Simulation summary

At the r2SCAN+rVV10 level, a freestanding (101)-oriented ZrO$_2$ thin film 8 cation layers thick, cut from the ferroelectric orthorhombic Pca2_1 phase (polar axis: c, adsorbed NH$_3$: 3 per face, cell area: 37 Å²) (remark: not checked against measurements; it may have no barrier to the lower form; sensitive to the arrangement of H; only metastable) shows a vacuum level difference between the polar faces (positive minus negative) of -1.19 eV.

According to r2SCAN+rVV10, a freestanding (001)-oriented Hf$_{0.5}$Zr$_{0.5}$O$_2$ thin film 6 cation layers thick, cut from the ferroelectric orthorhombic Pca2_1 phase ([001] polar axis, layer-by-layer Hf/Zr ordering, H$_2$O adsorption on both faces (3 per face per 26 Å²), faces assigned by as-cut polarity) (remark: not checked against measurements; the film left that phase as it relaxed, and what it became depends on the search; some molecules are loosely bound and turn easily; sensitive to the arrangement of H) has a vacuum level difference between the polar faces (positive minus negative) of 0.86 eV.

According to r2SCAN on r2SCAN+rVV10 geometries, a freestanding (101)-oriented HfO$_2$ thin film 8 cation layers thick, cut from the ferroelectric orthorhombic Pca2_1 phase (polar axis: c, adsorbed H$_2$O: 3 per face, cell area: 36 Å²) (remark: not checked against measurements; it may have no barrier to the lower form; sensitive to the arrangement of H; only metastable) has a vacuum level difference between the polar faces (positive minus negative) of -2.81 eV.